First-principles data

With PET-OMat-S (machine-learned potential), we obtain for a Ta-for-Ti substitution (TaTi) in tetragonal TiMnCu4Ga2 [P4/mmm, tetragonal] (1 in 4) a ΔE_sub of 1.09 eV. With r²SCAN, we obtain for the (100) tetragonal CaRh2GeP surface [I4mm, tetragonal] (4.0 Å film) an average nearest-neighbor distance of 2.422 Å, a slab thickness d between the centres of the outermost atoms of 2.885 Å and a shortest interatomic distance of 2.249 Å. Calculations on Ga5Al2As5Sb2 [Cm] with HSEsol yield a calculated largest spacing between adjacent energy levels near the Fermi level of 0.291 eV and a calculated E_gap (HOMO-LUMO) of 0.291 eV. Calculations on a Cd-for-Na substitution (CdNa) (site 1 of 2) in rhombohedral KNa2SbCl6 [R3, rhombohedral] (1 in 8) with r²SCAN (remark: doubtful: it includes the strain energy of another functional's geometry) yield a ΔE_sub of 3.56 eV. With HISS, we obtain for a Zn-for-Hg substitution (ZnHg) (site 1 of 3) in monoclinic Cd5Hg3Te8 [Cm, monoclinic] (1 in 6) a calculated largest spacing between adjacent energy levels near the Fermi level of 1.157 eV and a calculated E_gap (HOMO-LUMO) of 1.157 eV. With HSE06, we obtain for Cd4Zn2Se5Te [Cm] an a of 15.88 Å, a lattice parameter b of 4.283 Å, a cell length c of 10.23 Å, a calculated density of 5.457 g cm⁻³, an average nearest-neighbor distance of 2.566 Å and a lattice parameter β (conventional cell) of 105.4 degrees. With PET-OMat-S (machine-learned potential), we obtain for orthorhombic Sr2AgCuAs2 [Amm2, orthorhombic] a volume per atom of 24.3 Å^3/atom. With LDA, we obtain for Sb substituting for Te in Pd7SnP2Te2 [I4/mmm] (1 in 4) (remark: doubtful: it includes the strain energy of another functional's geometry) a ΔE_sub of 0.19 eV. With SOGGA, we obtain for the (11-20) surface of Cd3HgZnS5 [R3m] (8.1 Å film) a VBM depth below vacuum of 5.80 eV. With SevenNet-0 (machine-learned potential), we obtain for neutral F in an interstitial position (F_i) in orthorhombic Ga5AlN6 [C222, orthorhombic] (24-atom cell, from the pure elements) an E_form of 0.62 eV. Calculations on cubic Mo6PtAg [Pm-3, cubic] with HSE06 yield an electronic DOS in a window of about ±0.4 eV centered on the Fermi energy of 0.685 states/eV per atom. Calculations on Ca substituting for Mo in wolframite-type NiMoO4 [P2/c] (12.5% Ca) with mBEEF (remark: not the ground state) yield a total magnetic moment per cell of 12 μ_B and a maximum spin magnetic moment on a single atom of 1.616 μ_B. Calculations on a Cu-for-Ag substitution (CuAg) in monoclinic Ca2Pd2Ag [C2/m, monoclinic] (1 in 6) with PBEsol (remark: doubtful: it relaxed to a cell whose proportions differ from the given one's by over 8%) yield a ΔE_sub of 0.21 eV. With PET-OMAD-S (machine-learned potential), we obtain for a neutral Au vacancy (site 4 of 7) in Pt2Au13 [P-1] (30-atom cell, Au-rich) an E_form of 0.72 eV. With r²SCAN, we obtain for a neutral missing Mg atom (VMg) (next to 8 Au and 6 Mg) in monoclinic Mg5Au6Ga [C2/m, monoclinic] (24-atom cell) an average outward displacement of the defect's nearest neighbors of -0.068 Å and a displacement d_max of the most displaced host atom of 0.220 Å. Calculations on a Cu-for-Mn substitution (Cu_Mn) in monoclinic V3CrMn [C2/c, monoclinic] (1 in 6) with WC yield an electronic DOS in a window of about ±0.4 eV centered on the Fermi energy of 0.768 states/eV per atom.